First-principles data

Task: estimate the r²SCAN result for Zn substituting for Ag in Mo7Ag [C2/m] (1 in 4).
Answer: energy of substitution -1.37 eV